{"formula": "Co4YB", "sg": "P6/mmm, hexagonal", "case": "nonmagnetic calculation", "xc": "r²SCAN", "modulus of rigidity (G) [GPa]": 79, "Young's modulus [GPa]": 208}
{"formula": "Al7Cu16Zr6", "sg": "Fm-3m, cubic", "xc": "r²SCAN", "ΔHf [eV/atom]": -0.4}
{"formula": "BeRh2Hf", "sg": "Fm-3m, cubic", "xc": "r²SCAN", "ρ_calc [g/cm³]": 11.53, "cohesive energy (E_coh) [eV/atom]": 6.08, "density of states at the Fermi level [per eV per atom]": 0.11}
{"formula": "GaMnSc", "sg": "P4_122, tetragonal", "xc": "r²SCAN", "average volume per atom [A^3/atom]": 17}
{"formula": "In2AgLiSe4", "sg": "I-4, tetragonal", "xc": "r²SCAN", "average volume per atom [A^3/atom]": 27}
{"formula": "SrLa2Se4", "sg": "I-42d", "xc": "HSE", "computed VBM–CBM gap [eV]": 2.6}
{"formula": "AlY2LiSi2", "sg": "P-62m, hexagonal", "xc": "r²SCAN", "ΔHf [eV/atom]": -0.6}
{"formula": "BiSnRb", "sg": "P6_3mc, hexagonal", "xc": "HSE", "average volume per atom [A^3/atom]": 41}
{"formula": "Sn3Zr5H", "sg": "P6_3/mcm, hexagonal", "xc": "r²SCAN", "magnetic moment [Bohr magnetons per atom]": 0.1}
{"formula": "CrMnSrO4", "sg": "P2_1/m, monoclinic", "xc": "r²SCAN", "largest site-resolved magnetic moment [μB]": 3.25, "saturation magnetisation μ_0M_s [T]": 0.00, "lowest energy among non-FM spin configurations, referenced to FM [meV per magnetic atom]": -46.5}
{"formula": "Hf4HgBa3O12", "sg": "I4/mmm, tetragonal", "xc": "HSE", "computed VBM–CBM gap [eV]": 3.5}
{"formula": "CsNaO", "sg": "P4/nmm", "xc": "HSE", "average volume per atom [A^3/atom]": 22}
{"formula": "LuLaSe3", "sg": "Cmcm, orthorhombic", "xc": "r2SCANh", "average volume per atom [A^3/atom]": 27}
{"formula": "NiVP", "sg": "P-62m, hexagonal", "xc": "r²SCAN", "ΔHf [eV/atom]": -0.8}
{"formula": "CdAg2S2", "sg": "I-42d, tetragonal", "xc": "r2SCAN+rVV10", "average volume per atom [A^3/atom]": 24}
{"formula": "CoP2", "sg": "P2_1/c, monoclinic", "xc": "derived from the RPA on formation and cohesion (on PBEsol's orbitals)", "RPA-calculated compound formation energy ΔEf per P [eV]": -0.78}
{"formula": "VCs2P2", "sg": "Ibam, orthorhombic", "xc": "r²SCAN", "average volume per atom [A^3/atom]": 34}
{"formula": "Sn2BO3Br", "sg": "P-3c1, trigonal", "xc": "GGA-PBE", "magnetic moment [Bohr magnetons per atom]": 0.0}
{"formula": "antifluorite Li2S", "sg": "Fm-3m", "xc": "GGA-PBEsol", "ρ_calc [g/cm³]": 1.69, "measured": "density = 1.63 g/cm³ (fluorite, X-ray)"}
{"formula": "Ti3Cu2P4", "sg": "P-3m1", "xc": "r²SCAN", "average volume per atom [A^3/atom]": 15}
{"formula": "LuAg4", "sg": "I4/m", "xc": "r²SCAN", "magnetic moment [Bohr magnetons per atom]": 0.0}
{"formula": "Ga3ScLa2", "sg": "P6_3/mmc, hexagonal", "xc": "r²SCAN", "magnetic moment [Bohr magnetons per atom]": 0.0}
{"formula": "P2OSI6", "sg": "P1, triclinic", "xc": "HSE", "computed VBM–CBM gap [eV]": 2.1}
{"formula": "Cs4SnTe2Se", "sg": "Cm", "case": "temperature: 300", "xc": "r2SCAN+rVV10", "lattice thermal conductivity along the most conductive direction at room temperature (BTE, r2SCAN) [W m⁻¹ K⁻¹]": 0.29, "average LTC at room temperature excluding isotope scattering, from r2SCAN Boltzmann transport calculations [W m⁻¹ K⁻¹]": 0.24, "4ph scattering rate Γ_4ph normalised by the total rate for heat-carrying modes at room temperature (BTE with r2SCAN force constants) [%]": 15, "κ-weighted median phonon MFP (r2SCAN, BTE, 300 K) [nm]": 8.7, "lattice thermal conductivity along the a axis at room temperature from the Boltzmann transport equation with r2SCAN [W m⁻¹ K⁻¹]": 0.21, "b-axis lattice thermal conductivity at room temperature from the Boltzmann transport equation with r2SCAN [W m⁻¹ K⁻¹]": 0.21}
{"formula": "YSb3F12", "sg": "Cm, monoclinic", "xc": "PET-MAD, harmonic (on a structure that the potential relaxed and DFT didn't)", "lowest Γ-point optical phonon frequency from a machine-learned potential (negative if imaginary) [1/cm]": 60, "ω_max(Γ) (MLIP, no LO-TO splitting) [1/cm]": 578, "lowest cell-doubling zone-boundary phonon frequency (MLIP, imaginary modes shown as negative) [1/cm]": 35, "wavenumber of the largest imaginary mode from a machine-learned force field (written as negative, 0 if absent) [1/cm]": 0, "maximum phonon frequency (machine-learning potential) [1/cm]": 601, "mean phonon frequency ⟨ω⟩ (MLIP) [1/cm]": 244}
{"formula": "SnZnTb", "sg": "P6_3mc, hexagonal", "xc": "r²SCAN", "remark": "4f moments left out", "magnetic moment [Bohr magnetons per atom]": 0.0}
{"formula": "Be2CuAsS", "sg": "P4/nmm, tetragonal", "xc": "r2SCAN+rVV10", "B0 [GPa]": 46}
{"formula": "TcMnO3", "sg": "Pnma, orthorhombic", "xc": "r2SCAN+U", "ΔHf [eV/atom]": -1.9}
{"formula": "FeCoCa2O5", "sg": "Pmc2_1, orthorhombic", "xc": "r²SCAN", "maximal altermagnetic spin-splitting energy [eV]": 0.17, "average altermagnetic (AM) splitting of opposite-spin bands [eV]": 0.025, "E(lowest non-altermagnetic order) − E(lowest altermagnetic order) [meV per magnetic atom]": 24.2}
{"formula": "Mo2Ta2K3O12", "sg": "P4mm, tetragonal", "xc": "r²SCAN", "average volume per atom [A^3/atom]": 13}
{"formula": "PdIF", "sg": "Pca2_1, orthorhombic", "xc": "r2SCAN+rVV10", "magnetic moment [Bohr magnetons per atom]": 0.0}
{"formula": "Y2CBr", "sg": "P63/mmc", "xc": "r²SCAN", "B0 [GPa]": 76}